HSE12 gives orthorhombic Pt2WGe3 in Pmc2_1 a density of states within about 0.4 eV of the Fermi level of 0.155 states/eV per atom.
PBEsol predicts that Ti6Ir5 in Cmmm has an elastic Debye temperature of 309.3 K.
HSE06 gives rhombohedral Al3PtNb2 in R-3m a calculated band gap of 0.00 eV.
PBEsol+DMFT predicts that monoclinic Ni2Pt3Co in C2/m has a largest lasting moment of a d shell in the paramagnet of 1.165 μB, a largest instantaneous moment of a d shell of 1.754 μB and a mass enhancement of the quasiparticles of 2.075.